Mo (110), bare, reaction Hf(NMe2)4 → Hf(NMe2)3* + NMe2* (Hf(NMe2)4 = tetrakis(dimethylamido)hafnium) at a full inhibitor layer of ethanol (bound by EtOH → C2H5O* + ½ H2; 5.9 per nm²), 1.54 nm² supercell by optB88-vdW//r²SCAN+rVV10 (remark: not checked against measurements; a product has no bond to the surface, and might desorb) -> reaction energy from the separated reactants to the adsorbed products 1.54 eV